* CuInAl4Se8 in C2: DFT (r2SCAN) (remark: signs depend on the cell's orientation) piezoelectric stress coefficient (e34) -0.12 C/m², piezoelectric stress coefficient (e36) -0.03 C/m²
* HfSnO4 in I41md: DFT (r2SCAN) (remark: signs depend on the cell's orientation) piezoelectric stress coefficient (e15) 0.07 C/m², piezoelectric stress coefficient (e31) -0.02 C/m², piezoelectric stress coefficient (e33) 0.14 C/m²
* YTa7O19 in P-6c2: DFT (r2SCAN) (remark: signs depend on the cell's orientation) piezoelectric stress coefficient (e22) 0.08 C/m²
* BiZn2ScO6 in R3: DFT (r2SCAN) (remark: signs depend on the cell's orientation) piezoelectric stress coefficient (e11) -0.11 C/m², piezoelectric stress coefficient (e14) -0.13 C/m², piezoelectric stress coefficient (e15) 0.51 C/m², piezoelectric stress coefficient (e22) -0.07 C/m², piezoelectric stress coefficient (e31) 1.24 C/m², piezoelectric stress coefficient (e33) 0.89 C/m²